DFT results

When thermal ALD of Ru on Ru(0001) from Ru(cymene)(tmm), then NH3, then H2 (doses: 10 Pa for 2 s then 100 Pa for 10 s then 100 Pa for 10 s, with 5 s purges, cymene: p-cymene, tmm: trimethylenemethane) is calculated with a mean-field microkinetic model on r2SCAN+rVV10//rev-vdW-DF2 (worse than guessing on published processes) (remark: this model missed its lab check; the model has no sink for the precursor's carbon, so any that stays limits growth; no sign that the precursor is stable), the highest temperature of the ALD window, scanned from 50 to 400 °C is 400 °C.